First-principles data

Q: What does HSE06 on r2SCAN geometries give for a recoil event initiated on the nitrogen sublattice of gallium nitride GaN (P63mc) (wurtzite structure, bonded to 4 Ga, 192-atom cell at 0 K, kicked along [-1 0.57 0.43 0.55], 33° from pointing at a bonded neighbour, on a line that passes 1.1 Å from the Ga atom 1.6 Å ahead, one trajectory after a recoil of 17.2 eV) (remark: not checked against measurements)?
A: The excess energy of the relaxed damaged cell over the undamaged cell is 8.05 eV.

Q: What does PBEsol on r2SCAN geometries give for a recoil event initiated on the arsenic sublattice of aluminum arsenide AlAs (F-43m) (bonded to 4 Al, 144-atom cell at 0 K, kicked about 3° off [111], 68° from pointing at a bonded neighbour, on a line that passes 2.1 Å from the Al atom 4.2 Å ahead, one trajectory after a recoil of 14.3 eV) (remark: not checked against measurements)?
A: The excess energy of the relaxed damaged cell over the undamaged cell is 4.40 eV.

Q: What does HSE06 on r2SCAN geometries give for a recoil event initiated on the molybdenum sublattice of molybdenum sulfide MoS2 (2H polytype, bonded to 6 S, 150-atom cell at 0 K, at r2SCAN+rVV10's lattice, kicked along [-0.32 1 -0.68 -0.47], 16° from pointing at a bonded neighbour, on a line that passes 0.7 Å from the S atom 2.3 Å ahead, one trajectory after a recoil of 22.6 eV) (remark: not checked against measurements)?
A: The excess energy of the relaxed damaged cell over the undamaged cell is 6.06 eV.

Task: estimate the r2SCAN molecular dynamics result for a recoil event initiated on the nitrogen sublattice of BN (F-43m) (bonded to 4 B, 184-atom cell at 0 K, kicked along [0.75 0.4 1], 54° from pointing at a bonded neighbour, on a line that passes 0.9 Å from the N atom 2.4 Å ahead) (remark: not checked against measurements).
Answer: excess energy of the relaxed damaged cell over the undamaged cell following a recoil of 32.6 eV 14.64 eV and excess energy of the relaxed damaged cell over the undamaged cell following a recoil of 35.7 eV 14.64 eV

Q: What does r2SCAN molecular dynamics give for a recoil event initiated on the oxygen sublattice of Si2N2O (sinoite structure, axes c < b < a, bonded to 2 Si, 200-atom cell at 0 K, kicked about 3° off [001], 79° from pointing at a bonded neighbour, on a line that passes 0.2 Å from the O atom 4.8 Å ahead) (remark: not checked against measurements)?
A: The excess energy of the relaxed damaged cell over the undamaged cell following a recoil of 17.2 eV is 8.60 eV.

Q: What does PBEsol on r2SCAN geometries give for a recoil event initiated on the phosphorus sublattice of gallium phosphide GaP (F-43m) (bonded to 4 Ga, 144-atom cell at 0 K, kicked along [1 0.08 0.09], 55° from pointing at a bonded neighbour, on a line that passes 1.4 Å from the Ga atom 4.3 Å ahead, one trajectory after a recoil of 15.7 eV) (remark: not checked against measurements)?
A: The excess energy of the relaxed damaged cell over the undamaged cell is 6.71 eV.

Task: estimate the RPBE on r2SCAN geometries result for a recoiling Sb atom in Sb2Te3 (tetradymite structure, bonded to 6 Te, 140-atom cell at 0 K, at r2SCAN+rVV10's lattice, kicked about 3° off [10-10], 42° from pointing at a bonded neighbour, on a line that passes 2.1 Å from the Te atom 2.4 Å ahead, one trajectory after a recoil of 9.95 eV) (remark: not checked against measurements).
Answer: excess energy of the relaxed damaged cell over the undamaged cell 1.15 eV